Simulation summary

Calculations on fcc Ru(111) (15.2 Å thick film) with WC+SOC yield a DOS within ~0.2 eV of E$_{F}$ of 1.219 states/eV per atom. With DFT-PBEsol, we obtain for Si$_{2}$As$_{2}$O(010) (Cmc2$_{1}$, #36) (12.6 Å thick film) an avg. NN distance r$_{NN}$ of 1.931 angstrom, an extent of the slab's atomic coordinates along the surface normal of 10.41 angstrom and a minimum interatomic distance of 1.665 angstrom.